DFT results

At the HSE06 hybrid DFT level, the (100) surface of CoCu4Al5 [C2/m] (15.0 Å film) shows a density of electronic states g(E) within roughly 0.2 eV on either side of the Fermi level of 0.300 states/eV per atom.
At the DFT (PBEsol) level, a (001)-oriented surface of TiPd₄ [#87] (5.8 Å thick film) shows a work function of 4.60 eV.
According to mBEEF, Ni substituting for Ag in Pt6AgIn [P4/mmm] (1 in 4) (remark: doubtful: it includes the strain energy of another functional's geometry) has an energy of substitution of -0.44 eV.
At the HSE06 hybrid DFT level, Ti₄C₃Bi [#194] shows a density of electronic states g(E) within roughly 0.4 eV on either side of the Fermi level of 0.379 states/eV per atom, an isotropic shear modulus μ (Hill approximation) of 96.22 GPa, an aggregate Young's modulus Y (VRH) of 240.7 GPa, a C11 of 360.4 GPa, a C12 of 117.8 GPa and a C13 of 70.94 GPa.
According to r²SCAN+rVV10, the (100) surface of Y5CS5 [C2/m] (5.7 Å film) (remark: doubtful: it includes the strain energy of another functional's geometry) has a surface formation energy of 1.61 J/m².
According to DFT (PBEsol), LaY₂Ga₆ [#162] has a density of electronic states g(E) within roughly 0.4 eV on either side of the Fermi level of 0.476 states/eV per atom.
According to MS-PBEl, Sc₂Co₃Pt [#166] has a density of electronic states g(E) within roughly 0.4 eV on either side of the Fermi level of 0.652 states/eV per atom, a spin polarisation in the vicinity of the Fermi level of -22.59 % and a largest on-site spin moment of 1.350 Bohr magnetons.
According to HSE06 hybrid DFT, Fe₂Co₂Pd₄As₃P [#42] has a density of electronic states g(E) within roughly 0.4 eV on either side of the Fermi level of 0.397 states/eV per atom.